First-principles data

- tetragonal LuAg4(110) (space group I4/m), 9.4 Å thick film: r²SCAN electron work function 4.18 eV
- cubic TiNiCuAl(110) (space group F-43m), 4.2 Å thick film: r²SCAN electron work function 4.47 eV
- tetragonal LaPdZnGe2(100) (space group I-4m2), 8.4 Å thick film: HSE06 electron work function 3.86 eV
- tetragonal Sc4O5(001) (space group I4/m), 6.5 Å thick film: PBEsol electron work function 1.57 eV
- orthorhombic WNiSi(001) (space group Pnma), 13.9 Å thick film: r²SCAN electron work function 4.53 eV
- Ta5Mo4Co, slab cut parallel to the (110) plane, roughly 9 angstroms thick: PBEsol electron work function 4.73 eV
- tetragonal Zr2Rh2Au(100) (space group P4/mbm), 11.0 Å thick film: PBEsol (remark: doubtful: the cells may differ in a second way, such as a distortion that only some of them made, so their differences needn't come from the stated change) electron work function 3.79 eV
- monoclinic W2STe3 (space group Pm), 2D form, 2-layer stack: rev-vdW-DF2 (remark: doubtful) electron work function 4.44 eV